DFT results

DFT-r2SCAN run on Na4SnO4 [P-1] finished: ΔE(VB1–VB2) = 0.00 eV
r2SCAN+rVV10 run on orthorhombic C4H11NO2S [Pmn2_1] finished: ΔE(VB1–VB2) = 0.18 eV
r2SCAN+rVV10 run on CsK2TlI4 [P2/m] finished: ΔE(VB1–VB2) = 0.31 eV
DFT-r2SCAN run on orthorhombic Mg3ZnO4 [Cmmm] finished: ΔE(VB1–VB2) = 0.00 eV
r2SCAN+rVV10 run on RbK2Mg2Cl7 [I4/mmm] finished: ΔE(VB1–VB2) = 0.00 eV
DFT-r2SCAN run on cubic FrAu [Pm-3m] finished: ΔE(VB1–VB2) = 1.69 eV
r2SCAN+rVV10 run on tetragonal ZnInGaTe4 [I-4] finished: ΔE(VB1–VB2) = 0.00 eV
DFT-r2SCAN run on Rb2B12H12 [Fm-3] finished: ΔE(VB1–VB2) = 0.00 eV
r2SCAN+rVV10 run on monoclinic RbBeGaBr4 [P2_1/m] finished: ΔE(VB1–VB2) = 0.16 eV
r2SCAN+U+rVV10 run on monoclinic FrVOCl4 [C2] finished: ΔE(VB1–VB2) = 0.39 eV
r2SCAN+rVV10 run on trigonal KBaYBr6 [P-31c] finished: ΔE(VB1–VB2) = 0.00 eV
r2SCAN+rVV10 run on rhombohedral FrLaS2 [R-3m] finished: ΔE(VB1–VB2) = 0.00 eV